First-principles data

Crystal  Space group  System  Theory  Remark  Result
HOF  No. 19  at 1 GPa  HSE06+D3  -  lowest optical phonon frequency at Γ (imaginary shown as negative) 76.23 1/cm
A15 Mo3Sn  -  +1.6% biaxial strain in the (110) plane, other dimensions held  r2SCAN meta-GGA  -  lowest optical phonon frequency at Γ (imaginary shown as negative) 95.22 1/cm
KGeSb  No. 160  -  PET-OMat-S (machine-learned potential)  -  lowest optical phonon frequency at Γ (imaginary shown as negative) 78.85 1/cm
B3P2Sb  No. 156  -  r2SCAN meta-GGA  -  lowest optical phonon frequency at Γ (imaginary shown as negative) 129.5 1/cm; Tr(κL)/3 at 300 K 140.9 W m-1 K-1; κph(300 K) perpendicular to the c axis 172.9 W m-1 K-1; c-axis phonon thermal conductivity κph at T = 300 K 76.97 W m-1 K-1; lattice thermal conductivity (κxx + κyy + κzz)/3 at 300 K with one isotope per element 162.5 W m-1 K-1
awaruite (Ni3Fe)  -  +1.2% biaxial strain in the (001) plane  GGA-PBEsol  -  lowest optical phonon frequency at Γ (imaginary shown as negative) 195.4 1/cm
Ti2PdSb3  P-4m2  on the lattice of Hf2PdSb3  GGA-PBEsol  -  lowest optical phonon frequency at Γ (imaginary shown as negative) 43.39 1/cm
GeSiC  No. 156  at 12 GPa  GGA-PBEsol  -  lowest optical phonon frequency at Γ (imaginary shown as negative) 64.79 1/cm
CsKCaH4  No. 107  -  PET-OMAD-S+D3(BJ) (machine-learned potential)  -  lowest optical phonon frequency at Γ (imaginary shown as negative) 67.59 1/cm
Hf3TiIn  No. 44  +3% uniaxial strain along [100]  r2SCAN meta-GGA  -  lowest optical phonon frequency at Γ (imaginary shown as negative) 51.72 1/cm
BaNi2P2  No. 139  -  HSE06 hybrid DFT  doubtful: it relaxed to a cell whose proportions differ from the given one's by over 8%  lowest optical phonon frequency at Γ (imaginary shown as negative) -82.47 1/cm
MgCoO2  No. 123  -  SOGGA  not the ground state  lowest optical phonon frequency at Γ (imaginary shown as negative) 198.0 1/cm
MnPd7  No. 225  on the lattice of MnFe7  GGA-PBEsol  -  lowest optical phonon frequency at Γ (imaginary shown as negative) 146.6 1/cm